PET-MAD-S 1.6 (machine-learned potential) predicts that Ag5CuHf6 [Cmm2] has a bulk modulus of 116 GPa.

EAM (force field) predicts that Ag3Ti2 [C2/m] has a bulk modulus of 111 GPa.